Calculated properties

SCAN gives CoRu intermetallic [R-3m] (fixed CoFe cell) a magnetic moment of 0.60 μB/atom. PBE+U predicts that NiHfNb2O8 [P2] has a formation energy of -2.99 eV/atom. MACE-MPA-0+D3(BJ) (machine-learned potential) predicts that TiGeO4 [P-421m] has a formation energy of -2.53 eV/atom. GFN1-xTB (tight binding) predicts that BN [F-43m] has a longitudinal speed of sound in a polycrystal of 15.76 km/s, a transverse speed of sound in a polycrystal of 10.13 km/s and an elastic Debye temperature of 1835 K. Measurements on BN (F-43m) find a longitudinal speed of sound of 16365 m/s (cubic, polycrystal, sintered single-phase compact), a transverse speed of sound of 11200 m/s (zinc blende, orientational average, inelastic X-ray scattering) and a Debye temperature of 1700 K (zincblende). GGA-PBEsol gives ordered Sr$_{0.5}$Ca$_{0.5}$RuO$_3$ [Amm2] (uniaxial strain ε = -2% along [010]) a volume of 11.3 Å³/atom. rVV10 predicts that Ga2NCl [P3m1] has a volume of 20.0 Å³/atom. rVV10 predicts that simple cubic Bi has a bulk modulus of 48 GPa. In the lab, Bi (R-3m) shows a bulk modulus of 32 GPa (298 K). GGA-PBEsol predicts that the cadmium sulfide CdS [P6$_3$mc] has a density of 4.835 g/cm³, a mean distance to the nearest neighbour of 2.525 Å, a lattice constant a of 4.127 Å, a lattice constant c of 13.46 Å and a mean distance from the Cd site to its 4 nearest neighbours of 2.526 Å. In the lab, CdS (phase not stated) shows a density of 4.82 g/cm³ (single crystal, hexagonal, class 6mm). HSE06@PBE gives SiC$_3$ [Imm2] (uniaxial strain ε = +2% along [100]) a calculated smallest direct gap of 2.245 eV. MACE-MPA-0 (machine-learned potential) predicts that TiGeSi [Fdd2] (uniaxial strain ε = +1% along [010]) has a volume of 15.1 Å³/atom. LDA predicts that La2Pt3Pd3 [P-4m2] (+2% biaxial strain in the (100) plane, other dimensions held) has a mean distance to the nearest neighbour of 2.947 Å, a shortest distance from Pt to its first shell of neighbours of 2.945 Å and a longest distance from Pt to its first shell of neighbours of 2.983 Å. SevenNet-l3i5 (machine-learned potential) predicts that the calcium zinc oxide Ca$_4$ZnO$_5$ [R-3m] has a bulk modulus of 111 GPa. PET-OMAD-S (machine-learned potential) gives the platinum zinc germanide Pt$_4$Zn$_3$Ge$_3$ [P2/m] a shear modulus (Hill average) of 40.94 GPa and a Young's modulus (Hill average) of 112.2 GPa. GGA-PBEsol predicts that the titanium vanadium oxide TiVO$_4$ [Pmc2$_1$] has a density of states within about 0.4 eV of the Fermi level of 0.238 states/eV per atom, a spin polarisation near the Fermi level of 72.32 % and a largest spin moment on one atom of 0.974 μB. GGA-PBE gives W2MoN3 [Amm2] (+1.5% biaxial strain in the (010) plane) a lattice constant a of 2.931 Å, a lattice constant b of 2.844 Å, a lattice constant c of 15.16 Å, a density of 13.29 g/cm³, a mean distance to the nearest neighbour of 2.202 Å and a shortest distance from N to its first shell of neighbours of 2.191 Å. rev-vdW-DF2 gives SnMoSTe$_3$ [P3m1] a density of states within about 0.2 eV of the Fermi level of 0.386 states/eV per atom.